With r²SCAN, we obtain for a neutral platinum-on-palladium antisite (Pt_Pd) (site 2 of 5) in PtPd₁₂Bi₃ (P4/mmm, #123) (32 atoms per supercell, pure elements as reference) an E_form of 0.27 eV.
With optB88-vdW, we obtain for a neutral silicon-on-carbon antisite (Si_C) (site 2 of 3) in Si₅C₃ (P3m1, #156) (Si-rich case, periodic cell with 32 atoms) (remark: doubtful: it includes the strain energy of another functional's geometry) an E_form of 2.45 eV.
With PET-MAD-S 1.6 (machine-learned potential), we obtain for a neutral N vacancy (next to 3 Hf and 3 Nb) in Hf3ZrNb2N6 (P-6m2) (48-atom cell, from the pure elements) an E_form of 2.90 eV.
With TM, we obtain for a neutral scandium-on-gallium antisite (Sc_Ga) in Sc₃GaN₄ (Cmmm, #65) (32 atoms per supercell, pure elements as reference) (remark: doubtful: it includes the strain energy of another functional's geometry) an E_form of -3.88 eV.
Calculations on a neutral C vacancy in Sn3Ge4C (P3m1) (32-atom cell, from the pure elements) with SevenNet-0 (machine-learned potential) (remark: doubtful: it relaxed to a cell whose proportions differ from the given one's by over 8%) yield an E_form of -2.54 eV.
With PET-OMAD-S (machine-learned potential), we obtain for a neutral nitrogen monovacancy (V_N) in CaTaNO₂ (I4/mcm, #140) (40 atoms per supercell, pure elements as reference) an E_form of 2.72 eV.
With r2SCAN+rVV10, we obtain for a neutral palladium monovacancy (V_Pd) in Pd₂Ni (I4/mmm, #139) (Pd-rich case, periodic cell with 27 atoms) (remark: doubtful: the cells may be in different spin or electronic states, so their differences needn't come from the stated change) an E_form of 1.54 eV.
Calculations on a neutral aluminum monovacancy (V_Al) in In₃Al₂N₅ (I4̄m2, #119) (50 atoms per supercell, pure elements as reference) with PET-OMat-S (machine-learned potential) yield an E_form of 8.50 eV.
Calculations on a neutral niobium-on-hafnium antisite (Nb_Hf) in HfZr₃NbN₅ (I4mm, #107) (50 atoms per supercell, pure elements as reference) with r²SCAN (remark: doubtful: the cells may differ in a second way, such as a distortion that only some of them made, so their differences needn't come from the stated change) yield an E_form of 1.36 eV.
With r²SCAN, we obtain for a neutral tantalum-on-tungsten antisite (Ta_W) (site 1 of 4) in Ta₂W₄Mo (Cm, #8) (28 atoms per supercell, pure elements as reference) an E_form of -0.08 eV.
With r²SCAN, we obtain for a neutral gallium monovacancy (V_Ga) (site 6 of 7) in Ga₇P₃As₃Sb (Cm, #8) (42 atoms per supercell, pure elements as reference) an E_form of 3.68 eV.
With GGA-PBEsol, we obtain for a neutral Sr interstitial in Sr3Au4Al2 (C2/m) (27-atom cell, from the pure elements) an E_form of 1.64 eV.
With BEEF-vdW, we obtain for neutral copper in an interstitial position (Cuᵢ) in Ga₆Al₂N₅P₃ (Cm, #8) (32 atoms per supercell, pure elements as reference) (remark: doubtful: it includes the strain energy of another functional's geometry) an E_form of 2.90 eV.
Calculations on a neutral tungsten monovacancy (V_W) (site 3 of 3) in W₂MoN₃ (P1, #1) (36 atoms per supercell, pure elements as reference) with MS-B86bl (remark: doubtful: it includes the strain energy of another functional's geometry) yield an E_form of -2.32 eV.
Calculations on a neutral tellurium-on-silver antisite (Te_Ag) in Ag₂HgSnTe₄ (I4̄2m, #121) (32 atoms per supercell, pure elements as reference) with optB86b-vdW (remark: doubtful: it includes the strain energy of another functional's geometry) yield an E_form of 0.93 eV.
With DFT-LDA, we obtain for a neutral ruthenium monovacancy (V_Ru) in Ta₂NbRu (Fm3̄m, #225) (32 atoms per supercell, pure elements as reference) (remark: doubtful: it includes the strain energy of another functional's geometry) an E_form of 4.82 eV.